Calculated properties

Al2 Cd1 S3 Se1 (space group R3̄m) was studied in HSE, where its calculated minimum direct band gap equals 2.89 eV. Cd1 Ge1 Na2 Se4 (space group I4̄) was studied in HSEsol, where its calculated minimum direct band gap equals 2.52 eV, its density ρ equals 4.06 g/cm^3 and its ΔE vs. competing phases equals 21 meV per atom. Within HSE, Bi1 Br1 La4 O4 (space group Cmmm) is found to have a calculated minimum direct band gap of 2.42 eV. Within HSE, Ag1 Cu1 F5 (space group P1̄) is found to have a calculated minimum direct band gap of 2.15 eV. RbBe4As3 (space group P4/mmm) was studied in HSE, where its calculated minimum direct band gap equals 1.46 eV. AlVI6 (space group C2/m) was studied in r2SCAN+rVV10, where its calculated minimum direct band gap equals 0.14 eV. Within DFT-LDA, monoclinic ferroelectric tin hexathiohypodiphosphate is found to have a calculated minimum direct band gap of 1.93 eV. Within HSE, Hg1 O6 Pt3 (space group Cmmm) is found to have a calculated minimum direct band gap of 1.15 eV. Within r2SCAN+U, lithium cobalt arsenate (space group I4̄2d) is found to have a calculated minimum direct band gap of 3.11 eV. Within HSE, TlIO3 (space group R3m) is found to have a calculated minimum direct band gap of 3.80 eV. Within HSE, CsCaCl3 (space group P63/mmc) is found to have a calculated minimum direct band gap of 6.43 eV. Br9 Cs3 Y2 (space group P3̄m1) was studied in HSE, where its calculated minimum direct band gap equals 4.92 eV. Within HSE, Rb3 S4 Sb1 (space group I4̄3m) is found to have a calculated minimum direct band gap of 3.51 eV. As2 Si2 Te1 (space group Cc) was studied in HSE, where its calculated minimum direct band gap equals 1.48 eV. B4 F13 Li1 (space group P1) was studied in HSE, where its calculated minimum direct band gap equals 11.39 eV. Within HSE, Cs3PtO3I (space group P63/m) is found to have a calculated minimum direct band gap of 2.95 eV. Cd1 F6 Pd1 (space group R3̄) was studied in HSE, where its calculated minimum direct band gap equals 4.13 eV. Rb3CdF5 (space group P4/mmm) was studied in HSE, where its calculated minimum direct band gap equals 6.55 eV. Within HSE, Au2 Cl4 F2 Hf1 (space group Fmmm) is found to have a calculated minimum direct band gap of 1.82 eV. Within r2SCAN+U, F7 Mn2 Mo1 (space group P1̄) is found to have a calculated minimum direct band gap of 3.82 eV. Ba2VSeS4 (space group C2/m) was studied in HSE, where its calculated minimum direct band gap equals 1.68 eV. Within r2SCAN+U, Li2GaCrO4 (space group P2/c) is found to have a calculated minimum direct band gap of 3.93 eV. HgCdSiTe4 (space group I-4) was studied in HSE, where its calculated minimum direct band gap equals 1.69 eV. Br2 Pt6 S5 (space group Amm2) was studied in HSE06+D3, where its calculated minimum direct band gap equals 2.00 eV, its density ρ equals 9.58 g/cm^3 and its ΔE vs. competing phases equals 8 meV per atom.